Calculated properties

## Mg$_2$TeSe (P-4m2), light: 405, lifetime: 1, gap: HSE06, bands: semilocal
a photovoltaic cell's simulation (drift-diffusion, with HSE06's gap and AMSET on r2SCAN's bands) results
laser power converter efficiency at a wavelength of 405 nm: 55.6 %
V$_{oc}$ under 405 nm laser irradiation: 2.13 V
J$_{sc}$/P$_{in}$ (405 nm laser): 313 mA/W
fill factor under 405 nm laser illumination: 83 %